rev-vdW-DF2//r2SCAN+rVV10 predicts that the reaction Y-O-H* + SiH3(NiPr2) → Y-O-SiH3* + HNiPr2 (next cycle's ligand exchange; following O-H* + YCp3 → O-Y(C5H5)2* + CpH and then O-Y(C5H5)2* + H2O → O-Y(C5H5)(OH)* + CpH and then O-Y(C5H5)(OH)* + H2O → O-Y(OH)2* + CpH; the grafted Y is bonded to three O and one OH of the surface) on (101)-oriented alpha-cristobalite SiO2 with a silanol number of 4.9 OH/nm2 (all single silanols) (simulation box cross-sectional area: 1.63 nm2) (remark: r2SCAN+rVV10 missed its lab check on barriers; a barrierless path may exist; a surface group had already gained or lost an atom, unlike in the equation; the reference surface relaxed to a lower form; the starting fragment isn't quite the equation's) has a ΔE‡ relative to the adsorbed reactants of 0.49 eV, an E(TS) − E(separated reactants) of -0.22 eV, a backward activation energy from the adsorbed product complex of 1.03 eV and an effective barrier with desorption included (largest climb from any state to a later one along the reaction path) of 0.49 eV.